- LuCu2Al3 [P6/mmm]: PET-OMat-S (machine-learned potential) GH 66.81 GPa, aggregate Young's modulus Y (VRH) 163.2 GPa, elastic stiffness constant C11 170.4 GPa, elastic stiffness constant C12 48.70 GPa, elastic stiffness constant C13 59.79 GPa, elastic stiffness constant C33 209.0 GPa
- Rb2CuRhF6 [Fm-3m]: SCAN electron effective mass m* 0.98 m_0
- LuScCu2O2Se2 [P4mm]: HSE06 a-axis length 3.761 Å, length of lattice vector c 8.760 Å, D_calc 7.196 g/cm3, average nearest-neighbor distance ⟨dNN⟩ 2.314 Å, shortest Lu–neighbor distance in the first coordination shell 2.203 Å, maximum distance from Lu to its first-shell neighbors 2.203 Å
- ZrTe2 [P63mc]: rev-vdW-DF2 V/N 30.4 Å³/atom
- AuInO2 [P63/mmc]: r²SCAN D_calc 9.630 g/cm3, average nearest-neighbor distance ⟨dNN⟩ 2.085 Å, a-axis length 3.325 Å, length of lattice vector c 12.38 Å, average distance from the In site to its 6 nearest neighbors 2.185 Å
- VCoGe [Pnma], ε_biax = -2.4% in the (001) plane: MGGAC (remark: doubtful: the average over energy may be far from the value at the Fermi level itself, and can even change the other way) N(E) within ~0.4 eV of EF 0.727 states/eV per atom
- AuPS2 [Pm]: PBEsol+D3 directional harmonic mean hole mass ⟨1/mh*⟩⁻¹ 0.841 m_0
- TaMo2S3Se3 [Cm], ε_biax = +0.5% in the (001) plane: rev-vdW-DF2 V/N 19.7 Å³/atom
- MnSn [C2/m]: r²SCAN D_calc 7.240 g/cm3, average nearest-neighbor distance ⟨dNN⟩ 2.756 Å, a-axis length 13.19 Å, unit cell dimension b 4.477 Å, length of lattice vector c 5.579 Å, lattice angle β of the conventional cell 104.7 degrees
- AlB2-type NbB2 [P6/mmm], +1.2% biaxial strain in the (10-10) plane: HSE12s N(E) within ~0.2 eV of EF 0.296 states/eV per atom, ⟨vF⟩ 9.771 10⁵ m/s
- Ta2Sn2S6TeSe [Cm]: HSE06 calculated band gap 0.00 eV
- Sr2LuNbO6 [C2/m]: PBEsol V/N 13.7 Å³/atom